{"compound": "polar o-phase (Pca21) Hf0.5Zr0.5O2 (011) film with 8 layers of metal ions and vacuum on both sides", "system": "polar axis c, Hf and Zr in alternate planes, at -1.5% biaxial strain, bare, faces named by its polarization as cut", "method": "one-shot HSE06 on r2SCAN+rVV10 orbitals and geometries", "remark": "not checked against measurements; the film left that phase as it relaxed, and what it became depends on the search; the k-mesh can miss a band edge", "ionization potential of the positively poled surface [eV]": 6.82, "ionization potential of the negatively polarized surface [eV]": 6.82, "depth of the conduction band minimum below the vacuum level of the positive polar face [eV]": 1.58, "E_ea (negatively polarised face) [eV]": 1.58, "theoretical VBM–CBM gap (counting any surface states) [eV]": 5.24}
{"compound": "T-phase (P42/nmc) ZrO2 (001) film with 6 layers of metal ions and vacuum on both sides", "system": "1 oxygen per 26 Å² of each face exchanged for 2 chlorine apiece, indices for lattice parameters 3.6, 3.6 and 5.2 Å", "method": "HSE06 on r2SCAN+rVV10 geometries", "remark": "this method missed its lab check; it may have no barrier to the lower form; only metastable; the k-mesh can miss a band edge", "ionisation energy from the bulk band edge (mean of both faces) [eV]": 10.18}
{"compound": "T-phase (P42/nmc) HfO2 (001) film with 6 layers of metal ions and vacuum on both sides", "system": "hkl in the 3.6 × 3.6 × 5.2 Å cell setting, 2 HCl/25 Å² adsorbed on each face", "method": "one-shot HSE06 on r2SCAN+rVV10 orbitals and geometries", "remark": "not checked against measurements; sensitive to the arrangement of H; the k-mesh can miss a band edge", "IP (average of both sides) [eV]": 8.73, "E_ea averaged over the two sides [eV]": 3.37, "theoretical VBM–CBM gap (counting any surface states) [eV]": 5.36}